Calculated properties

According to r2SCAN, hexagonal Pd$_3$Zn$_3$Al$_2$ (P$\bar{6}$2m) has a Drude plasma energy ħΩ_p of 5.69 eV, a Fermi-surface rms average of v$_F$ of 8.80 ×10⁵ m/s, a λ × ρ$_0$ of 13.9 ×10⁻¹⁶ Ω m², a min. plasma freq. of 5.58 eV, a largest principal plasma frequency of 5.91 eV and a product of resistivity and electron mean free path along the most favourable axis of 11.3 ×10⁻¹⁶ Ω m².

At the r2SCAN level, monoclinic Ni$_2$Pt$_2$Cu$_3$ (C2/m) shows a Drude plasma energy ħΩ_p of 3.21 eV, a Fermi-surface rms average of v$_F$ of 2.84 ×10⁵ m/s, a λ × ρ$_0$ of 16.4 ×10⁻¹⁶ Ω m², a min. plasma freq. of 2.98 eV, a largest principal plasma frequency of 3.50 eV and a product of resistivity and electron mean free path along the most favourable axis of 15.1 ×10⁻¹⁶ Ω m².

According to r2SCAN, hexagonal BaRhCu (P$\bar{6}$m2) has a Drude plasma energy ħΩ_p of 2.04 eV, a Fermi-surface rms average of v$_F$ of 3.66 ×10⁵ m/s, a λ × ρ$_0$ of 51.3 ×10⁻¹⁶ Ω m², a min. plasma freq. of 1.87 eV, a largest principal plasma frequency of 2.11 eV and a product of resistivity and electron mean free path along the most favourable axis of 43.1 ×10⁻¹⁶ Ω m².

According to r2SCAN, orthorhombic WMoCo (Fddd) has a Drude plasma energy ħΩ_p of 2.68 eV, a Fermi-surface rms average of v$_F$ of 2.36 ×10⁵ m/s, a λ × ρ$_0$ of 17.2 ×10⁻¹⁶ Ω m², a min. plasma freq. of 2.42 eV, a largest principal plasma frequency of 3.13 eV and a product of resistivity and electron mean free path along the most favourable axis of 12.9 ×10⁻¹⁶ Ω m².

According to r2SCAN, orthorhombic WMnB (Pmma) has a Drude plasma energy ħΩ_p of 2.30 eV, a Fermi-surface rms average of v$_F$ of 2.19 ×10⁵ m/s, a λ × ρ$_0$ of 22.5 ×10⁻¹⁶ Ω m², a min. plasma freq. of 2.15 eV, a largest principal plasma frequency of 2.46 eV and a product of resistivity and electron mean free path along the most favourable axis of 19.2 ×10⁻¹⁶ Ω m².

At the r2SCAN level, monoclinic La$_2$PdPtAu (P2$_1$/m) shows a Drude plasma energy ħΩ_p of 3.03 eV, a Fermi-surface rms average of v$_F$ of 3.55 ×10⁵ m/s, a λ × ρ$_0$ of 21.5 ×10⁻¹⁶ Ω m², a min. plasma freq. of 2.42 eV, a largest principal plasma frequency of 3.45 eV and a product of resistivity and electron mean free path along the most favourable axis of 17.0 ×10⁻¹⁶ Ω m².

At the r²SCAN+rVV10 level, monoclinic La$_6$P$_3$TeS$_2$ (C2/m) shows a Drude plasma energy ħΩ_p of 3.60 eV, a Fermi-surface rms average of v$_F$ of 5.94 ×10⁵ m/s, a λ × ρ$_0$ of 23.6 ×10⁻¹⁶ Ω m², a min. plasma freq. of 3.35 eV, a largest principal plasma frequency of 3.76 eV and a product of resistivity and electron mean free path along the most favourable axis of 22.3 ×10⁻¹⁶ Ω m².

According to r2SCAN, hexagonal YNb$_4$S$_8$ (P6$_3$/mmc) has a Drude plasma energy ħΩ_p of 1.62 eV, a Fermi-surface rms average of v$_F$ of 2.55 ×10⁵ m/s, a λ × ρ$_0$ of 51.4 ×10⁻¹⁶ Ω m², a min. plasma freq. of 0.96 eV, a largest principal plasma frequency of 1.86 eV and a product of resistivity and electron mean free path along the most favourable axis of 38.5 ×10⁻¹⁶ Ω m².

At the r2SCAN level, orthorhombic Y$_2$Mg (Cmcm) shows a Drude plasma energy ħΩ_p of 2.61 eV, a Fermi-surface rms average of v$_F$ of 2.75 ×10⁵ m/s, a λ × ρ$_0$ of 21.2 ×10⁻¹⁶ Ω m², a min. plasma freq. of 2.48 eV, a largest principal plasma frequency of 2.86 eV and a product of resistivity and electron mean free path along the most favourable axis of 17.2 ×10⁻¹⁶ Ω m².

According to r2SCAN, monoclinic Hf$_2$ZnGe (P2$_1$/m) has a Drude plasma energy ħΩ_p of 4.12 eV, a Fermi-surface rms average of v$_F$ of 4.94 ×10⁵ m/s, a λ × ρ$_0$ of 14.8 ×10⁻¹⁶ Ω m², a min. plasma freq. of 2.63 eV, a largest principal plasma frequency of 5.67 eV and a product of resistivity and electron mean free path along the most favourable axis of 7.61 ×10⁻¹⁶ Ω m².

According to r2SCAN, hexagonal YbC$_6$ (P6$_3$/mmc) has a Drude plasma energy ħΩ_p of 5.33 eV, a Fermi-surface rms average of v$_F$ of 6.66 ×10⁵ m/s, a λ × ρ$_0$ of 11.9 ×10⁻¹⁶ Ω m², a min. plasma freq. of 3.98 eV, a largest principal plasma frequency of 5.89 eV and a product of resistivity and electron mean free path along the most favourable axis of 9.81 ×10⁻¹⁶ Ω m².

At the r²SCAN+rVV10 level, Y7P3 (P63mc) shows a Drude plasma energy ħΩ_p of 1.47 eV, a Fermi-surface rms average of v$_F$ of 1.75 ×10⁵ m/s, a λ × ρ$_0$ of 43.4 ×10⁻¹⁶ Ω m², a min. plasma freq. of 1.15 eV, a largest principal plasma frequency of 1.95 eV and a product of resistivity and electron mean free path along the most favourable axis of 25.6 ×10⁻¹⁶ Ω m².

At the r2SCAN level, orthorhombic Y$_2$NiGe$_6$ (Amm2) shows a Drude plasma energy ħΩ_p of 4.06 eV, a Fermi-surface rms average of v$_F$ of 7.49 ×10⁵ m/s, a λ × ρ$_0$ of 24.0 ×10⁻¹⁶ Ω m², a min. plasma freq. of 2.28 eV, a largest principal plasma frequency of 5.00 eV and a product of resistivity and electron mean free path along the most favourable axis of 16.1 ×10⁻¹⁶ Ω m².

According to r2SCAN, monoclinic Pt$_7$Ga$_3$ (C2/m) has a Drude plasma energy ħΩ_p of 3.08 eV, a Fermi-surface rms average of v$_F$ of 3.99 ×10⁵ m/s, a λ × ρ$_0$ of 23.1 ×10⁻¹⁶ Ω m², a min. plasma freq. of 2.51 eV, a largest principal plasma frequency of 3.79 eV and a product of resistivity and electron mean free path along the most favourable axis of 16.7 ×10⁻¹⁶ Ω m².

According to r2SCAN, cubic MgHfPdZn (F$\bar{4}$3m) has a Drude plasma energy ħΩ_p of 4.59 eV, a Fermi-surface rms average of v$_F$ of 5.32 ×10⁵ m/s and a λ × ρ$_0$ of 13.6 ×10⁻¹⁶ Ω m².

At the r2SCAN level, tetragonal Mg$_2$Pd$_4$Cu$_2$B (I4/mmm) shows a Drude plasma energy ħΩ_p of 4.85 eV, a Fermi-surface rms average of v$_F$ of 6.35 ×10⁵ m/s, a λ × ρ$_0$ of 14.8 ×10⁻¹⁶ Ω m², a min. plasma freq. of 4.55 eV, a largest principal plasma frequency of 5.39 eV and a product of resistivity and electron mean free path along the most favourable axis of 11.8 ×10⁻¹⁶ Ω m².

According to r2SCAN, tetragonal SrPtGa$_3$ (I4mm) has a Drude plasma energy ħΩ_p of 5.66 eV, a Fermi-surface rms average of v$_F$ of 7.85 ×10⁵ m/s, a λ × ρ$_0$ of 12.7 ×10⁻¹⁶ Ω m², a min. plasma freq. of 5.05 eV, a largest principal plasma frequency of 5.94 eV and a product of resistivity and electron mean free path along the most favourable axis of 11.2 ×10⁻¹⁶ Ω m².

According to r2SCAN, cubic MnCoRhZn (F$\bar{4}$3m) has a Drude plasma energy ħΩ_p of 3.68 eV, a Fermi-surface rms average of v$_F$ of 4.34 ×10⁵ m/s and a λ × ρ$_0$ of 16.8 ×10⁻¹⁶ Ω m².

According to r²SCAN+rVV10, cubic Sr$_3$Rh$_4$Bi$_4$ (I$\bar{4}$3m) has a Drude plasma energy ħΩ_p of 1.83 eV, a Fermi-surface rms average of v$_F$ of 2.95 ×10⁵ m/s, a λ × ρ$_0$ of 45.0 ×10⁻¹⁶ Ω m² and a transport spin polarisation of 97 %.

At the r2SCAN level, orthorhombic V$_{12}$PtAl$_3$ (Pmmm) shows a Drude plasma energy ħΩ_p of 1.99 eV, a Fermi-surface rms average of v$_F$ of 1.37 ×10⁵ m/s, a λ × ρ$_0$ of 18.5 ×10⁻¹⁶ Ω m², a min. plasma freq. of 1.79 eV, a largest principal plasma frequency of 2.20 eV and a product of resistivity and electron mean free path along the most favourable axis of 15.2 ×10⁻¹⁶ Ω m².

According to r²SCAN+U+rVV10, orthorhombic FeBr$_2$F$_2$ (Cmmm) has a Drude plasma energy ħΩ_p of 3.96 eV, a Fermi-surface rms average of v$_F$ of 10.3 ×10⁵ m/s, a λ × ρ$_0$ of 32.9 ×10⁻¹⁶ Ω m², a min. plasma freq. of 0.09 eV, a largest principal plasma frequency of 6.86 eV and a product of resistivity and electron mean free path along the most favourable axis of 11.0 ×10⁻¹⁶ Ω m².

According to r2SCAN, Ti3Zn4Ga2 (C2/m) has a Drude plasma energy ħΩ_p of 3.13 eV, a Fermi-surface rms average of v$_F$ of 3.45 ×10⁵ m/s, a λ × ρ$_0$ of 18.7 ×10⁻¹⁶ Ω m², a min. plasma freq. of 2.16 eV, a largest principal plasma frequency of 4.32 eV and a product of resistivity and electron mean free path along the most favourable axis of 11.1 ×10⁻¹⁶ Ω m².

At the r2SCAN level, monoclinic La$_3$CoPd (P2$_1$/c) shows a Drude plasma energy ħΩ_p of 1.82 eV, a Fermi-surface rms average of v$_F$ of 2.06 ×10⁵ m/s, a λ × ρ$_0$ of 32.7 ×10⁻¹⁶ Ω m², a min. plasma freq. of 1.63 eV, a largest principal plasma frequency of 1.99 eV and a product of resistivity and electron mean free path along the most favourable axis of 28.2 ×10⁻¹⁶ Ω m².

According to r2SCAN, hexagonal Ti$_4$InC$_2$Te (P$\bar{6}$m2) has a Drude plasma energy ħΩ_p of 2.92 eV, a Fermi-surface rms average of v$_F$ of 4.22 ×10⁵ m/s, a λ × ρ$_0$ of 24.9 ×10⁻¹⁶ Ω m², a min. plasma freq. of 1.70 eV, a largest principal plasma frequency of 3.37 eV and a product of resistivity and electron mean free path along the most favourable axis of 18.5 ×10⁻¹⁶ Ω m².

At the r2SCAN level, orthorhombic Ru$_3$Rh$_{13}$ (Amm2) shows a Drude plasma energy ħΩ_p of 7.13 eV, a Fermi-surface rms average of v$_F$ of 4.85 ×10⁵ m/s, a λ × ρ$_0$ of 5.07 ×10⁻¹⁶ Ω m², a min. plasma freq. of 6.66 eV, a largest principal plasma frequency of 7.43 eV and a product of resistivity and electron mean free path along the most favourable axis of 4.75 ×10⁻¹⁶ Ω m².

According to r2SCAN, hexagonal ScPd$_2$Ga (P6$_3$/mmc) has a Drude plasma energy ħΩ_p of 5.10 eV, a Fermi-surface rms average of v$_F$ of 5.06 ×10⁵ m/s, a λ × ρ$_0$ of 10.4 ×10⁻¹⁶ Ω m², a min. plasma freq. of 4.07 eV, a largest principal plasma frequency of 5.54 eV and a product of resistivity and electron mean free path along the most favourable axis of 8.97 ×10⁻¹⁶ Ω m².

At the r2SCAN level, monoclinic Mg$_6$IrPt$_5$ (P2/m) shows a Drude plasma energy ħΩ_p of 5.91 eV, a Fermi-surface rms average of v$_F$ of 9.37 ×10⁵ m/s, a λ × ρ$_0$ of 14.1 ×10⁻¹⁶ Ω m², a min. plasma freq. of 5.45 eV, a largest principal plasma frequency of 6.45 eV and a product of resistivity and electron mean free path along the most favourable axis of 10.4 ×10⁻¹⁶ Ω m².

At the r²SCAN+rVV10 level, orthorhombic Rb$_2$SnSb (Pbcm) shows a Drude plasma energy ħΩ_p of 2.04 eV, a Fermi-surface rms average of v$_F$ of 6.21 ×10⁵ m/s, a λ × ρ$_0$ of 94.2 ×10⁻¹⁶ Ω m², a min. plasma freq. of 0.48 eV, a largest principal plasma frequency of 3.46 eV and a product of resistivity and electron mean free path along the most favourable axis of 36.7 ×10⁻¹⁶ Ω m².

According to r2SCAN, tetragonal Sr$_2$CaPd$_4$Sb$_3$ (P$\bar{4}$m2) has a Drude plasma energy ħΩ_p of 3.34 eV, a Fermi-surface rms average of v$_F$ of 4.82 ×10⁵ m/s, a λ × ρ$_0$ of 22.0 ×10⁻¹⁶ Ω m², a min. plasma freq. of 2.93 eV, a largest principal plasma frequency of 3.53 eV and a product of resistivity and electron mean free path along the most favourable axis of 18.4 ×10⁻¹⁶ Ω m².

According to r2SCAN, orthorhombic Cr$_2$CoRh (Pmmm) has a Drude plasma energy ħΩ_p of 3.72 eV, a Fermi-surface rms average of v$_F$ of 2.83 ×10⁵ m/s, a λ × ρ$_0$ of 10.8 ×10⁻¹⁶ Ω m², a min. plasma freq. of 3.07 eV, a largest principal plasma frequency of 4.38 eV and a product of resistivity and electron mean free path along the most favourable axis of 7.76 ×10⁻¹⁶ Ω m².

At the r2SCAN level, tetragonal La$_2$MgAg$_3$Ga$_4$ (P$\bar{4}$m2) shows a Drude plasma energy ħΩ_p of 4.68 eV, a Fermi-surface rms average of v$_F$ of 6.09 ×10⁵ m/s, a λ × ρ$_0$ of 14.3 ×10⁻¹⁶ Ω m², a min. plasma freq. of 3.85 eV, a largest principal plasma frequency of 5.04 eV and a product of resistivity and electron mean free path along the most favourable axis of 12.5 ×10⁻¹⁶ Ω m².

According to r2SCAN, orthorhombic Sr$_2$ZnSbS$_5$ (Cmc2$_1$) has a Drude plasma energy ħΩ_p of 1.83 eV, a Fermi-surface rms average of v$_F$ of 2.90 ×10⁵ m/s, a λ × ρ$_0$ of 45.4 ×10⁻¹⁶ Ω m², a min. plasma freq. of 1.64 eV, a largest principal plasma frequency of 1.95 eV and a product of resistivity and electron mean free path along the most favourable axis of 38.1 ×10⁻¹⁶ Ω m².